La3Au4Ga7 (space group C2/m) was studied in DFT-r2SCAN, where its hyperbolic window width equals 0.00 eV and its ⟨ε2^inter⟩ (800–2500 nm) equals 54.
Y3Rh8Sn (space group R3m) was studied in DFT-r2SCAN, where its unscreened Drude plasma frequency ħω_p equals 3.29 eV, its minimum Drude plasma frequency over polarization directions equals 3.03 eV, its energy of the lowest-lying plasmon equals 10.11 eV, its −ε1/ε2 at 633 nm equals 0.57, its αs (opaque sample) equals 33 % and its light transmittance τv of a 10 nm layer equals 20 %.
CoIn2 (space group P4/mmm) was studied in DFT-r2SCAN, where its magnitude of CQ(In) equals 418 MHz and its highest ν_NQR(In) equals 67.7 MHz.
Within r²SCAN+rVV10, BaTe2F10 (space group C2/c) is found to have an average electron effective mass of 1.40 mₑ.
SrMgPd2Zn2 (space group P-3m1) was studied in DFT-r2SCAN, where its ΔHf equals -0.55 eV atom⁻¹.
Within DFT-r2SCAN, Hf2Mo3Si (space group P63/mmc) is found to have an imaginary part of the interband dielectric function at 3 eV of 22 and an imaginary part of the interband dielectric function at 5 eV of 9.2.
Within DFT-r2SCAN, Sr2YAsO6 (space group Fm-3m) is found to have a dNN(As–O) of 1.83 Å, a dNN(Y–O) of 2.19 Å and a dNN(Sr–O) of 2.85 Å.
Sc2AgIn (space group Fm-3m) was studied in DFT-r2SCAN, where its Re(ε) at 633 nm equals 0.45 and its imaginary dielectric function ε2(633 nm) equals 16.